Calculated properties

## C₆H₈MnO₄ (11-1) surface (No. 15), H termination above H and MnHO
r²SCAN+rVV10 results
surface energy σ: 0.37 J m-2

## AgBiW2O8 (C2/m), Ag migration by the interstitial mechanism, charge: 1, path: the easiest
r²SCAN on a learned potential's paths results
migration energy barrier: 1.78 eV

## K₂Na(CO₃)(HCO₃)·2H₂O (001) surface (No. 62), H termination above 2 O
r²SCAN+rVV10 results
surface energy σ: 0.49 J m-2

## A15 AlNb₃ (110) surface, half a layer of Nb termination above Nb and Al
r2SCAN results
displacement of surface niobium atoms away from the middle of the slab: -0.37 Å